Calculated properties

Ti2N [Pnnm], on the lattice of Zr2N | PBEsol+DMFT | largest local d moment surviving at long times in the paramagnet 0.140 μB | largest equal-time local magnetic moment of any d shell 1.582 μB | effective mass enhancement 1.263
Zr2Al [No. 140], lattice fixed to that of Zr2Si | mBEEF | calculated band gap 0.00 eV [expt.: unstrained Zr2Al (phase not stated): band gap = 0 eV (metallic, no gap)]
KInO2 [No. 164] | GGA-PBEsol | bulk modulus B 93 GPa
La2AuO2 [I4/mmm] | r²SCAN | electronic DOS in a window of about ±0.2 eV centered on the Fermi energy 0.297 states/eV per atom | direction-averaged Drude plasma frequency 3.242 eV | unscreened plasma energy in the basal plane 3.957 eV | c-axis Drude plasma frequency 0.462 eV | directionally averaged resistivity–mean free path product 26.01 10⁻¹⁶ Ω m² | product of resistivity and electron mean free path in the ab plane 17.45 10⁻¹⁶ Ω m²
Al2Co3RhNi2 [No. 69] | PBEsol+DMFT | calculated band gap 0.00 eV
GdAuSTe [No. 166] | MS-B86bl (remark: doubtful: it includes the strain energy of another functional's geometry) | formation enthalpy -1.13 eV atom⁻¹
ordered MgSi0.5Ge0.5As2 [No. 82] | r²SCAN | atomic volume 24.0 Å^3/atom
Mn2OSe [No. 156], under 1 GPa | r2SCAN+SOC | electronic DOS in a window of about ±0.2 eV centered on the Fermi energy 0.100 states/eV per atom | maximum local spin moment 4.556 μB | maximum on-site orbital magnetic moment (absolute value) 0.011 μB
HfV3P2 [No. 107], ε_biax = +1.5% in the (110) plane | PET-OMAD-S (machine-learned potential) | atomic volume 13.9 Å^3/atom
Ag2CaCl4 [No. 12] | r2SCAN+D3(BJ) (remark: doubtful) | hole eff. mass (directional harmonic avg.) 1.340 m0
TiAgAu [No. 107] | MACE-MPA-0 (machine-learned potential) | elastic modulus C44 70.82 GPa | ν_H 0.351
MgHgS2 [R3m] | PBEsol+D3(BJ) | hole eff. mass (directional harmonic avg.) 0.281 m0 | G_Hill 13.71 GPa | E_VRH 38.37 GPa | elastic modulus C11 90.71 GPa | elastic modulus C12 57.83 GPa
LuTeCl [No. 129] | HSE | lowest optical-branch frequency at the BZ center (negative for an imaginary mode) 57.50 cm^-1
CaSiSeO6 [No. 149] | SevenNet-0 (machine-learned potential) | lowest optical-branch frequency at the BZ center (negative for an imaginary mode) 178.3 cm^-1
ordered Mg0.25Hg0.5Zn0.25Te [No. 156] | HSE | m_e* 0.07 m0
ordered In0.125Ga0.875As [No. 160] | r²SCAN | lowest optical-branch frequency at the BZ center (negative for an imaginary mode) 30.24 cm^-1 | isotropic average of the lattice thermal conductivity tensor at room temperature 22.42 W/(m K) | κ_L perpendicular to c at room temperature 25.72 W/(m K) | c-axis lattice thermal conductivity at room temperature 15.80 W/(m K) | direction-averaged lattice contribution to the thermal conductivity at room temperature with every element isotopically pure 22.78 W/(m K)
gamma-InSe [No. 160], ε_[11-20] = -2.4%, uniaxial | rev-vdW-DF2 | atomic volume 29.6 Å^3/atom
TiSi [No. 123] | DFT-LDA | atomic volume 13.7 Å^3/atom
FeCuZn6 [P4/mmm] | r2SCAN+rVV10 (remark: not the ground state) | atomic volume 12.9 Å^3/atom
BeZnGe2N4 [No. 82] | GGA-PBEsol | static dielectric constant κ 10.1
Ca3CdO4 [No. 221] | RPA@r2SCAN | enthalpy of mixing ΔH_mix from the Fm-3m end members CaO and CdO -15.9 meV atom⁻¹
TaNb2Rh3 [No. 123] | MACE-MPA-0 (machine-learned potential) | formation enthalpy -0.44 eV atom⁻¹
ordered BaGa0.5Al0.5 [No. 160] | DFT-LDA (remark: doubtful) | electronic DOS in a window of about ±0.2 eV centered on the Fermi energy 0.731 states/eV per atom | mean magnitude of the group velocity on the Fermi surface 2.376 10⁵ m/s
TaAuCo [No. 194] | r²SCAN | lowest optical-branch frequency at the BZ center (negative for an imaginary mode) -69.99 cm^-1